DFT results

| compound | space group | system | functional | remark | result |
|---|---|---|---|---|---|
| zinc-blende HfC | F-43m | +1.2% uniaxial strain along [111] | PBEsol | without LO-TO splitting | top optical phonon 564 cm-1 |
| CuAu-ordered Ga2AsSb | P-4m2 | - | SCAN | - | volume 25.6 Å³/atom |